First-principles data

We ran r²SCAN on CdAsP [P4122] and found that its density is 5.06 g/cm3, its decomposition energy (negative if stable) is 13 meV per atom and its cohesive energy (E$_{coh}$) is 2.61 eV/atom.
We ran r²SCAN on the trigonal MgZn$_4$S$_5$ (11$\bar{2}$0) surface [#156] and found that its surface energy per unit area is 0.51 J m-2.
When rhombohedral Sc$_3$Al$_5$O$_{12}$ [#146] is calculated with HSE06, the average volume per atom is 9.5 Å^3/atom.
When tetragonal AgGa$_2$AsS$_2$ [#115] (bands: hse06, direction: fastest, kelvin: 300, field: 100, length: 50) is calculated with ensemble Monte Carlo (on r²SCAN's valleys corrected by HSE06), the average electron transit velocity for the first 50 nm traveled in a 100 kV/cm field is 3.49 10⁷ cm/s and the electron mobility parallel to the electric field (Monte Carlo) is 1500 cm²/(V s).
When CsSbO3 [R-3] is calculated with HSE06, the computed E$_g$ is 4.35 eV.
When Th3P4-type Zr$_3$N$_4$ (carriers: electrons) is calculated with PBEsol, with HSE06's band energies, the mobility of electrons along the most favourable axis, calculated with full matrix elements is 500 cm²/(V s), the weighted electron mobility μ(m*$_{DOS}$/m$_e$)^(3/2) is 250 cm²/(V s), the momentum relaxation time τ$_m$ of electrons is 120 fs, the thermopower magnitude at an electron density of 10¹⁸ cm⁻³ from the same model is 380 uV/K, the acoustic-phonon resistivity share ρ$_{ac}$/ρ for electrons (nearest 5%) is 10 % and the m*$_{DOS}$ (electrons, HSE06 bands) is 0.63 mₑ.
When the tetragonal AuO (201) surface [#131] is calculated with r²SCAN, the surface energy per unit area is 0.16 J m-2.
We ran a thermal average over PBEsol's bands (fitted to HSE06's, with spin-orbit coupling) on WSeS [P-6m2] (carriers: electrons) and found that its electron conductivity effective mass (HSE06) is 0.478 mₑ.
We ran r²SCAN on hexagonal Mg$_2$IrAg [#194] and found that its shear modulus G is 13 GPa and its E-modulus is 38 GPa.
When rhombohedral K$_2$Ge$_2$O$_3$ [#166] (carriers: both) is calculated with PBEsol, with HSE06's band energies, the hole transport lifetime τ$_{tr}$ is 25 fs, the absolute value of the Seebeck coefficient S at p = 10¹⁸ cm⁻³ (p-type, same model) is 290 uV/K, the relative contribution of acoustic modes to the resistivity of holes, to the nearest 5% is 0.00 %, the valence-band DOS mass m*$_{DOS}$ based on HSE06 band energies is 0.29 mₑ and the ambipolar charge-carrier mobility (μ$_{amb}$) is 92 cm²/(V s).
We ran PBEsol on tetragonal LiHf$_2$Ge$_2$ [#127] and found that its bulk modulus B is 115 GPa.
When monoclinic Cd$_3$Zn$_5$Br$_{16}$ [#11] is calculated with r²SCAN+rVV10, the ΔH$_f$ is -1.01 eV/atom.
We ran r²SCAN on tetragonal HfBi [#129] and found that its electrical resistivity of a square nanowire 8 nm wide at room temperature (r2SCAN) is 40.0 uOhm cm.
We ran r²SCAN on the orthorhombic LaBiO$_2$S (130) surface [#63] and found that its surface energy per unit area is 0.67 J m-2.
We ran r²SCAN on tetragonal ScTiN$_2$ [#141] and found that its net magnetization is 0.00 μB per atom.
When trigonal Mg$_2$VO$_3$ [#164] is calculated with r²SCAN, the ΔH$_f$ is -2.73 eV/atom.
When the (102) surface of Ba2Pd [I41/amd] is calculated with PBEsol, the vacuum work function is 2.45 eV.
When tetragonal Cr$_2$SiO$_5$ [#141] (temperature: 600) is calculated with Boltzmann equation in the hybrid HSE06, the average phonon broadening relative to mode frequency at 600 K from the BTE with the HSE06 hybrid functional is 1.86 % and the coherence (tunnelling) conductivity normalised to total κ$_L$ at 600 K (HSE06 + BTE) is 6.14 %.
We ran r²SCAN on cubic Y$_2$NiRh [#225] and found that its net magnetization is 0.00 μB per atom.
We ran r²SCAN on alpha-Al$_2$O$_3$ [#167] and found that its largest principal value of the r2SCAN BTE lattice thermal conductivity tensor at room temperature is 38.24 W m-1 K-1.
When AlSb (F-43m) is measured, the band gap is 1.63 eV (300 K). When monoclinic AlSb [#8] is calculated with HSE06, the computed E$_g$ is 0.94 eV.
We ran r²SCAN+rVV10 on orthorhombic CdSbAs [#24] (temperature: 300) and found that its largest principal value of the r2SCAN BTE lattice thermal conductivity tensor at room temperature is 3.44 W m-1 K-1, its average lattice thermal conductivity κ$_L$ at room temperature without isotope scattering (Boltzmann transport equation, r2SCAN) is 2.60 W m-1 K-1, its four-phonon contribution to the total scattering rate of heat-carrying phonons at room temperature (BTE, r2SCAN) is 12.0 %, its phonon mean-free-path at a normalised accumulated thermal conductivity of 0.5 at room temperature (Peierls–Boltzmann equation, r²SCAN) is 68.7 nm, its phononic thermal conductivity κ$_{ph}$ parallel to the crystallographic a axis at room temperature from the BTE at the r2SCAN level is 1.82 W m-1 K-1 and its lattice thermal conductivity along the b axis at room temperature (BTE, r2SCAN) is 2.51 W m-1 K-1.
When cubic CsSrH$_3$ [#221] is calculated with r²SCAN+rVV10, the ΔH$_f$ is -0.50 eV/atom.
When trigonal NiTiTe$_2$ [#164] is calculated with r²SCAN, the largest atom-resolved magnetic moment is 0.77 μB, the J$_s$ is 0.00 T and the absolute value of the spin polarization at E$_F$ is 64 %.